Computed values

We ran DFT-r2SCAN on Pt$_2$ScO$_6$ (platinum scandium oxide) (space group #162) and found that its mean Bader charge (Pt) is 1.76 e, its mean Bader charge (Sc) is 2.17 e and its mean Bader charge (O) is -0.95 e.
We ran DFT-r2SCAN on the Nb-V-Mo compound NbV$_2$Mo$_3$ (space group #123) and found that its absorption of a small sphere in water (400 to 700 nm) is 11 μm²/μm³ and its absorption of a small sphere in water (700 to 1350 nm) is 3.8 μm²/μm³.